formula & space group & case & functional & remark & surface energy γ [J m-2] \\
\hline
TlTaS3 & Pnma & (010) surface, 7.1 Å film & LAK & doubtful: it includes the strain energy of another functional's geometry & 0.16 \\
NiCuAl2 & Imm2 & (100) surface, 4.1 Å film & GGA-PBEsol & - & 1.77 \\
β-MoB & Cmcm & (001) surface, 7.7 Å film & r²SCAN & - & 3.58 \\
In2Al2S5O & C2 & (100) surface, 13.6 Å film & GGA-PBEsol & - & 0.54 \\
(010)-oriented Ag2 Ba1 S4 Ti1 surface & I222 & d$_{slab}$ = 7.0 Å & LDA & - & 0.33 \\
AlTaO$_4$ (aluminum tantalate) & C2/m & (100) facet, d$_{slab}$ = 5.8 Å & SevenNet-0 (machine-learned potential) & - & 0.64 \\
KCNS & Pbcm & (010) surface, 16.4 Å film & GGA-PBEsol & - & 0.18 \\
(001)-oriented CrB-type nickel monoboride surface & - & d$_{slab}$ = 5.9 Å & PET-OMAD-S (machine-learned potential) & - & 2.63 \\
B2 PdCu & Pm-3m & (110) surface, 12.8 Å film & EAM (force field) & doubtful: this method may have relaxed the cell to another structure than the given one & 1.52 \\
(10$\bar{1}$0)-oriented wurtzite zinc oxide surface & P6$_3$mc & d$_{slab}$ = 5.7 Å & r²SCAN & - & 1.03 \\
(11$\bar{2}$0)-oriented Mg2 N2 Sr1 surface & P$\bar{3}$m1 & d$_{slab}$ = 7.3 Å & GGA-PBE & - & 1.29 \\
(11$\bar{2}$0)-oriented Ag1 Au1 surface & P$\bar{6}$m2 & d$_{slab}$ = 10.2 Å & EAM (force field) & - & 1.12 \\
(001)-oriented rock salt titanium nitride surface & Fm$\bar{3}$m & d$_{slab}$ = 4.2 Å & PET-OMat-S (machine-learned potential) & - & 1.21 \\
(010)-oriented Al1 As3 Ga1 In1 surface & Imm2 & d$_{slab}$ = 6.2 Å & GGA-PBEsol & doubtful: it includes the strain energy of another functional's geometry & 0.71 \\
(100)-oriented Ge1 Pd2 Si1 surface & Pmn2$_1$ & d$_{slab}$ = 3.5 Å & GGA-PBEsol & - & 1.36 \\
(111)-oriented L12 MnNi$_3$ surface & - & d$_{slab}$ = 8.1 Å & GGA-PBEsol & - & 2.44 \\
ZrTiO4 & C2/m & (100) surface, 5.1 Å film & MACE-MPA-0+D3(BJ) (machine-learned potential) & - & 1.25 \\
GeSiO4 & Cmmm & (010) surface, 6.1 Å film & r²SCAN & - & 1.00 \\
B2 AlPd & Pm-3m & (110) surface, 6.5 Å film & PET-OMat-S (machine-learned potential) & - & 1.08 \\
(001)-oriented cubic CsO$_4$Cl surface & - & d$_{slab}$ = 8.1 Å & LDA & doubtful: it includes the strain energy of another functional's geometry & 0.11 \\
hcp Tc & P63/mmc & (10-10) surface, 9.4 Å film & vdW-DF & - & 2.49 \\
(010)-oriented Ge1 Ni2 Si1 surface & Pmc2$_1$ & d$_{slab}$ = 17.0 Å & GGA-PBE & - & 1.94 \\
(10$\bar{1}$0)-oriented D019 MoCo$_3$ surface & - & d$_{slab}$ = 13.3 Å & r2SCAN+rVV10 & doubtful: it includes the strain energy of another functional's geometry & 3.12 \\
(11$\bar{2}$0)-oriented Cd1 Mg1 S1 Te1 surface & P3m1 & d$_{slab}$ = 6.5 Å & SevenNet-0 (machine-learned potential) & - & 0.26 \\
(11$\bar{2}$0)-oriented wurtzite indium antimonide surface & - & d$_{slab}$ = 4.5 Å & GGA-PBE & doubtful: it includes the strain energy of another functional's geometry & 0.26 \\
(001)-oriented delta′-dititanium nitride surface & - & d$_{slab}$ = 4.4 Å & r²SCAN & doubtful: it includes the strain energy of another functional's geometry & 1.83 \\
S (sulfur) & Pm$\bar{3}$m & (11$\bar{2}$0) facet, d$_{slab}$ = 8.9 Å & GGA-PBEsol & - & 0.39 \\
(100)-oriented ε-Cu$_3$Sn surface & Pmmn & d$_{slab}$ = 6.4 Å & PET-OMAD-S (machine-learned potential) & - & 1.02 \\
(110)-oriented Al2 Ga1 N4 Sc1 surface & P4mm & d$_{slab}$ = 6.4 Å & PET-OMAD-S (machine-learned potential) & - & 1.11 \\
(010)-oriented Ge1 O4 Sn1 surface & P2$_1$2$_1$2 & d$_{slab}$ = 10.2 Å & SevenNet-l3i5 (machine-learned potential) & - & 1.05 \\
(100)-oriented Ba2 K5 Sb3 surface & I4/mmm & d$_{slab}$ = 8.7 Å & GGA-PBEsol & - & 0.35 \\
2H-GaCuO2 & P63/mmc & (10-10) surface, 13.1 Å film & PBE+U & doubtful: it includes the strain energy of another functional's geometry & 0.74 \\